First-principles data

According to r2SCAN, Mo2FeB2 (Immm) has a mean spins with what they induce (Fe) of 1.71 μB.

According to r2SCAN, Y3Al (Pmmn) has an electrons per atom (filled shells, Y 4d) of 2.1, a band centre from the Fermi level (filled shells, Y 4d) of -1.16 eV, an electrons per atom (filled shells, Al 3p) of 2.4 and a band centre from the Fermi level (filled shells, Al 3p) of -1.69 eV.

According to HSE06, C14H12O5S (P-1) has a calculated band gap of 4.01 eV.

At the r2SCAN level, Pd8Sb2S (C2/m) shows a states at Fermi level with spin-orbit coupling of 0.36 per eV per atom.

According to r2SCAN, Ca3Cu3Ga8 (C2/m) has a volume of 17.9 Å³/atom.

At the r2SCAN+rVV10 shifted to the HSE06 gap level, C20H18N4O4 (P-1) shows a refractive index at 589 nm (at 35° from b) of 1.58, a refractive index at 589 nm (at 52° from c) of 1.93 and a refractive index at 589 nm (at 36° from a) of 2.30.

According to r2SCAN, Hf3PtCu2 (P-3m1) (remark: metallic, and in good metals electrons carry most of the heat) has a bulk over shear modulus of 4.45, a longitudinal sound speed of 3.75 km/s, a transverse sound speed of 1.56 km/s, a mean sound speed of 1.76 km/s, a Debye temperature of 203 K and a minimum lattice thermal conductivity of 0.57 W/(m K).

At the r2SCAN level, SrPdAuZn (R3m) shows a plasma frequency of 4.93 eV, a rms Fermi velocity of 8.13 ×10⁵ m/s, a resistivity times mean free path of 17.6 ×10⁻¹⁶ Ω m², a lowest plasma frequency of 2.71 eV, a highest plasma frequency of 5.72 eV and a resistivity times mean free path along best axis of 13.5 ×10⁻¹⁶ Ω m².

At the r2SCAN+rVV10 level, C12H8N4O14Pr2 (C2/c) (remark: 4f levels left out) shows an energy above hull of 118 meV/atom and a density of 2.54 g/cm³.

At the r2SCAN level, ScHfTi (Cmcm) shows an interband ε2 (3 eV) of 15 and an interband ε2 (5 eV) of 7.0.

At the r2SCAN level, the Mössbauer signal from 119Sn nuclei in IrCuSn2 (P-3m1) shows an isomer shift against CaSnO3 or SnO2 (Sn) of 1.84 mm/s, a quadrupole splitting (Sn) of -0.75 mm/s, a field gradient Vzz (Sn) of 9.07 ×10²¹ V/m² and a field gradient's asymmetry (Sn) of 0.00.

At the r2SCAN+rVV10 level, Ba2SbI (R-3m) shows a gap slope with pressure of -119 meV/GPa, a calculated gap slope with log volume of 2.76 eV, a calculated least direct gap slope with log volume of 2.65 eV and a hydrostatic bulk modulus of 23.2 GPa.